Simulation summary

| Formula | Symmetry | Functional | E(VB) − E(VB−1) [eV] |
|---|---|---|---|
| (HNO3)(XeF2) | Pnma, no. 62 | r2SCAN+rVV10 | 0.00 |
| Rb2RaTa2O7 | I4/mmm | r2SCAN | 0.00 |
| C13H13FN2OS | P-1 | r2SCAN+rVV10 | 0.01 |
| C3H6O2 | P21/c, no. 14 | r2SCAN+rVV10 | 0.00 |
| calcium osmium oxide (Ca2OsO6) | P42/mnm, no. 136 | r2SCAN | 0.09 |
| Rb4U3SnS12 | Im-3m | r2SCAN+rVV10 | 0.15 |
| Ga2ZrBr4Cl2 | C2/m, no. 12 | r2SCAN+rVV10 | 0.33 |
| Li5ReO6 | C2/m | r2SCAN | 0.02 |
| Nd3CuGeSe7 | P63, no. 173 | r2SCAN+rVV10 | 0.00 |
| Rb2TeS | Pnma | r2SCAN+rVV10 | 0.15 |
| Na3B6O10Br | Pnma, no. 62 | r2SCAN | 0.00 |
| AgScSi2O6 | C2/c, no. 15 | r2SCAN | 0.00 |